{"compound": "Zr4InAlC2", "space_group": "P-6m2", "method": "r2SCAN", "real dielectric function ε_1(633 nm)": 2.9, "imaginary relative permittivity (2nk) at 633 nm": 17}
{"compound": "AgIn(SeO4)2", "space_group": "R-3", "method": "r2SCAN", "stiffness coefficient c15 [GPa]": -0.4}
{"compound": "Zr₂RhGe₂", "space_group": "P4/mbm", "method": "r2SCAN", "ΔH_f [eV per atom]": -0.9}
{"compound": "Ca2Zn3Bi4", "space_group": "Cmce", "method": "r2SCAN+rVV10", "lightness (L*)": 82, "a* coordinate in CIELAB color space": -2, "b*": 1, "colour coordinate C* (CIELAB)": 2}